Calculated properties

Task: estimate the DFT-r2SCAN result for TiRuPtCu (Pmmm).
Answer: distance between the nearest platinum and copper atoms 2.61 Å and distance between the nearest titanium and ruthenium atoms 2.61 Å

Q: What does DFT-r2SCAN give for SrAuCd (Pnma)?
A: The distance between the nearest gold and cadmium atoms is 2.90 Å and the distance between the nearest strontium and gold atoms is 3.24 Å.

Q: What does DFT-r2SCAN give for HfNiCu (I4mm)?
A: The distance between the nearest hafnium and copper atoms is 2.63 Å and the distance between the nearest hafnium and nickel atoms is 2.65 Å.

Task: estimate the DFT-r2SCAN result for YPd5Ga (P4/mmm).
Answer: distance between the nearest palladium and gallium atoms 2.52 Å and distance between the nearest yttrium and palladium atoms 2.89 Å

Q: What does r²SCAN+rVV10 give for triclinic C₁₇H₁₆O₄ (P1)?
A: The distance between the nearest carbon and hydrogen atoms is 1.08 Å, the distance between the nearest carbon and oxygen atoms is 1.36 Å and the nearest-neighbour spacing d(C–C) is 1.38 Å.

Q: What does DFT-r2SCAN give for monoclinic In₃Al₁₃S₂₁ (Cm)?
A: The distance between the nearest aluminum and sulfur atoms is 2.17 Å and the distance between the nearest indium and sulfur atoms is 2.96 Å.

Task: estimate the DFT-r2SCAN result for Ta2Fe3Si (P63/mmc).
Answer: nearest-neighbour spacing d(Fe–Fe) 2.35 Å, distance between the nearest iron and silicon atoms 2.43 Å and distance between the nearest tantalum and silicon atoms 2.82 Å

Q: What does DFT-r2SCAN give for rhombohedral LaIr₄Se₈ (R3̄m)?
A: The distance between the nearest iridium and selenium atoms is 2.46 Å and the distance between the nearest lanthanum and selenium atoms is 2.92 Å.

Task: estimate the DFT-r2SCAN result for BiMgPuO6 (P-31c).
Answer: distance between the nearest plutonium and oxygen atoms 2.00 Å, distance between the nearest magnesium and oxygen atoms 2.09 Å and distance between the nearest bismuth and oxygen atoms 2.36 Å

Task: estimate the DFT-r2SCAN result for Ca2CuAu3Al4 (P-4m2).
Answer: distance between the nearest gold and aluminum atoms 2.52 Å, distance between the nearest copper and aluminum atoms 2.52 Å and distance between the nearest calcium and gold atoms 3.28 Å

Task: estimate the DFT-r2SCAN result for orthorhombic SrRh₂Zn₃ (Cmcm).
Answer: distance between the nearest rhodium and zinc atoms 2.50 Å and distance between the nearest strontium and zinc atoms 3.09 Å

Q: What does r²SCAN+rVV10 give for monoclinic Ag₆AuTe₄ (Cm)?
A: The distance between the nearest gold and tellurium atoms is 2.73 Å, the distance between the nearest silver and tellurium atoms is 2.80 Å and the nearest-neighbour spacing d(Ag–Ag) is 2.82 Å.

Task: estimate the DFT-r2SCAN result for La3Pt5Al6 (Pmmn).
Answer: distance between the nearest platinum and aluminum atoms 2.57 Å and distance between the nearest lanthanum and platinum atoms 3.07 Å

Task: estimate the r²SCAN+rVV10 result for rhombohedral Li₂TlSbBr₆ (R3̄).
Answer: distance between the nearest lithium and bromine atoms 2.70 Å, distance between the nearest antimony and bromine atoms 2.81 Å and distance between the nearest thallium and bromine atoms 3.28 Å

Q: What does DFT-r2SCAN give for orthorhombic Sc₂Pd₅Cu (Pbam)?
A: The distance between the nearest palladium and copper atoms is 2.68 Å and the distance between the nearest scandium and palladium atoms is 2.73 Å.

Q: What does DFT-r2SCAN give for triclinic EuB₂O₄Cl (P1̄)?
A: The distance between the nearest boron and oxygen atoms is 1.32 Å, the distance between the nearest europium and oxygen atoms is 2.31 Å and the distance between the nearest europium and chlorine atoms is 2.84 Å.

Task: estimate the r²SCAN+rVV10 result for monoclinic Rb₃Ce₂NdSe₆ (C2/m).
Answer: distance between the nearest neodymium and selenium atoms 2.98 Å, distance between the nearest cerium and selenium atoms 3.00 Å and distance between the nearest rubidium and selenium atoms 3.44 Å

Q: What does DFT-r2SCAN give for trigonal Nb₄Ge₂CN (P3̄m1)?
A: The distance between the nearest niobium and nitrogen atoms is 2.19 Å, the distance between the nearest niobium and carbon atoms is 2.22 Å and the distance between the nearest niobium and germanium atoms is 2.70 Å.

Q: What does DFT-r2SCAN give for orthorhombic Mn₅Co (Cmmm)?
A: The distance between the nearest manganese and cobalt atoms is 2.56 Å and the nearest-neighbour spacing d(Mn–Mn) is 2.57 Å.

Q: What does DFT-r2SCAN give for tetragonal RuPd₂Pt (P4mm)?
A: The distance between the nearest ruthenium and platinum atoms is 2.68 Å, the distance between the nearest ruthenium and palladium atoms is 2.69 Å and the nearest-neighbour spacing d(Pd–Pd) is 2.74 Å.

Q: What does DFT-r2SCAN give for tetragonal GeO₂ (I4̄m2)?
A: The distance between the nearest germanium and oxygen atoms is 1.74 Å.

Q: What does r²SCAN+U give for monoclinic Cs₂PuI₂Cl₄ (C2/m)?
A: The distance between the nearest plutonium and chlorine atoms is 2.60 Å, the distance between the nearest plutonium and iodine atoms is 3.01 Å and the distance between the nearest cesium and chlorine atoms is 3.67 Å.

Q: What does DFT-r2SCAN give for orthorhombic HfNiRhPt (Pmmm)?
A: The distance between the nearest hafnium and rhodium atoms is 2.70 Å and the distance between the nearest nickel and platinum atoms is 2.70 Å.

Q: What does DFT-r2SCAN give for ZrNi12 (I4/mmm)?
A: The nearest-neighbour spacing d(Ni–Ni) is 2.31 Å and the distance between the nearest zirconium and nickel atoms is 2.83 Å.